Computed values

ReBaO3 (P63mc, hexagonal), cell parameters taken from SrReO3 / DFT-PBEsol / DOS within ~0.2 eV of E_F: 0.436 states/eV per atom